First-principles data

PBEsol gives TiCu3 (No. 225) a DOS within ~0.2 eV of E_F of 0.732 states/eV per atom, a mean Fermi speed of 3.364 10⁵ m/s, a G_Hill of 45.10 GPa, an E_Hill of 123.7 GPa and a VRH Poisson's ratio of 0.372.

r²SCAN+D3(BJ) predicts that Te2Se (No. 186) has a unit-cell parameter a of 4.073 angstrom, a unit-cell parameter c of 12.68 angstrom, a calculated density of 6.091 g/cc, an avg. NN distance r_NN of 2.901 angstrom, a shortest bond length from Se to its first coordination sphere of 2.849 angstrom and a longest center-to-vertex distance in the Se coordination polyhedron of 2.849 angstrom.

r2SCAN gives CdHg3Te4 (No. 160) (remark: without LO-TO splitting) a top zone-centre optical mode of 146 1/cm.

PBEsol gives Mn4Fe2GeSi (P-4m2) (remark: doubtful) a v_t (polycrystal) of 4.016 km/s and a Debye temperature (elastic) of 600.4 K.

Stillinger-Weber (force field) gives HgZn3STe3 (No. 156) (biaxially strained by +2.4% in the (10-10) plane) (remark: without LO-TO splitting) a top zone-centre optical mode of 396 1/cm.

r²SCAN+SOC gives Sc4Mo4Sn3Ge (No. 107) (at the lattice parameters of Sc4Nb4Sn3Ge) a DOS within ~0.4 eV of E_F of 0.820 states/eV per atom.

PET-OMat-S (machine-learned potential) predicts that CaLa2Zn (P4/mmm) (+0.8% biaxial strain in the (100) plane) has a strain energy E_s of 0.570 meV atom⁻¹ and an average of the two in-plane principal stresses (tension taken as positive) of 0.331 GPa.

PET-OMat-S (machine-learned potential) gives ZnSc2SSe3 (No. 1) a G_Hill of 9.28 GPa, an E_Hill of 24.66 GPa, a highest Γ-point phonon frequency of the simulation cell of 324.8 1/cm, a VRH Poisson's ratio of 0.329, a v_L (polycrystal) of 3.176 km/s and a v_t (polycrystal) of 1.605 km/s.

LDA predicts that GaAl2P3 (No. 156) (biaxially strained by -3.6% in the (0001) plane) has a calculated lowest direct bandgap of 2.230 eV.

LDA predicts that ZrVB4 (Immm) has a DOS within ~0.2 eV of E_F of 0.391 states/eV per atom.

CAM-B3LYP predicts that KNa2TlBrCl3 (Pm) (-1.5% biaxial strain in the (001) plane) has a volume of 28.2 Å3/atom.

PBEsol+D3 gives Sr2CN2BrI (No. 8) (at the lattice parameters of Ba2CN2BrI) a calculated band gap of 3.26 eV.

r2SCAN predicts that RbLi2H3 (I4/mmm) has a static k value of 9.4.

TPSSh predicts that CdHg4S4Se (No. 160) has a calculated lowest direct bandgap of 0.321 eV.

PET-OMAD-S (machine-learned potential) gives VW2CN2 (No. 38) a G_Hill of 190.4 GPa, an E_Hill of 482.8 GPa, a VRH Poisson's ratio of 0.268, a v_L (polycrystal) of 6.753 km/s, a v_t (polycrystal) of 3.804 km/s and a Debye temperature (elastic) of 591.9 K.

r2SCAN gives MgHg4Te5 (No. 119) (remark: without LO-TO splitting) a top zone-centre optical mode of 259 1/cm.

optB88-vdW gives CaMnSn (No. 129) (remark: doubtful: the gap is so narrow that the bands may be crossed or inverted) a calculated band gap of 0.10 eV.

HSE06 predicts that CoPd5 (P-62m) (+0.75% biaxial strain in the (10-10) plane) (remark: doubtful: the cells may be in different spin or electronic states, so their differences needn't come from the stated change) has a magnetization M of 0.64 Bohr magnetons per atom.

GFN1-xTB (tight binding) predicts that In6As5N (No. 157) (biaxially strained by -0.5% in the (10-10) plane) has a volume of 25.4 Å3/atom.

HSE06 predicts that Tl2HSBr (No. 99) (at the lattice parameters of Tl2HSI) has a calculated lowest direct bandgap of 2.663 eV.

r²SCAN+rVV10 predicts that Mg3VO4 (No. 13) has a maximum site-projected spin moment of 2.279 μB.

DD-r²SCANH predicts that HgBe3S3Se (R3m) has a calculated band gap of 2.63 eV.

r²SCAN+D3(BJ)-ATM gives LiZnSO4F (C2/c) a formation energy of -1.99 eV per atom.

SevenNet-0 (machine-learned potential) predicts that Cu2CoSiSe4 (No. 42) has a bulk elastic modulus of 63 GPa.